Simulation summary

With PBE+D3(BJ), we obtain for a 2D sheet of ordered WSe0.5Te1.5 (Pm, No. 6) (number of layers: 1) an energy of cleavage of 0.6 J m-2. Calculations on a 2D sheet of SnZrSe4 (P2/m, No. 10) (number of layers: 1) with PBE+D3(BJ) yield an energy of cleavage of 0.4 J m-2. With r2SCAN+D3(BJ), we obtain for a 2D sheet of InSbSeTe2 (R3m, No. 160) (number of layers: 1) an energy of cleavage of 0.3 J m-2. With PBE+D3(BJ), we obtain for a 2D sheet of BiSbSTe2 (R3m, No. 160) (number of layers: 1) an energy of cleavage of 0.4 J m-2. Calculations on a 2D sheet of GeBi2Te4 (R-3m, No. 166) (2 ML) with r2SCAN+rVV10 yield an energy of cleavage of 0.3 J m-2. Calculations on a 2D sheet of MoSeTe (P-3m1, No. 164) (2 ML) with PET-OMat-S+D3(BJ) (machine-learned potential) yield an energy of cleavage of 0.6 J m-2. With BLYP+D3(BJ), we obtain for a 2D sheet of ordered InSe0.5S0.5 (R3m, No. 160) (2 ML) an energy of cleavage of 0.6 J m-2. With SevenNet-0+D3(BJ) (machine-learned potential), we obtain for a sheet of MgSn3O4 (I4mm) (1 layer) an energy of cleavage of 0.4 J m-2. With PBE+D3(BJ), we obtain for a 2D sheet of ordered In0.5Ga0.5S0.5Se0.5 (R3m, No. 160) (number of layers: 1) an energy of cleavage of 0.3 J m-2. With PET-MAD-S 1.6+D3(BJ) (machine-learned potential), we obtain for a 2D sheet of magnesium aluminium hydride (MgAl2H8) (P-3m1, No. 164) (2 ML) an energy of cleavage of 0.4 J m-2. With CHGNet 0.3.0+D3(BJ) (machine-learned potential), we obtain for a sheet of tetradymite-type Sb2SeTe2 (R-3m) (3 layers) an energy of cleavage of 0.4 J m-2. Calculations on a 2D sheet of ordered GaTe0.5Se0.5 (R3m, No. 160) (number of layers: 1) with LDA yield an energy of cleavage of 0.2 J m-2. Calculations on a 2D sheet of In2Bi2As3Br3 (Cm, No. 8) (number of layers: 1) with PET-OMAD-S+D3(BJ) (machine-learned potential) yield an energy of cleavage of 0.6 J m-2. Calculations on a 2D sheet of tetragonal tin(II) oxide (3 ML) with PBE+D3(BJ) yield an energy of cleavage of 0.6 J m-2. Calculations on a 2D sheet of MoSSe (P-3m1, No. 164) (5 ML) with r2SCAN+D3(BJ) yield an energy of cleavage of 0.5 J m-2. Calculations on a 2D sheet of SnSSe (P3m1, No. 156) (3 ML) with PBE+D3 yield an energy of cleavage of 0.3 J m-2.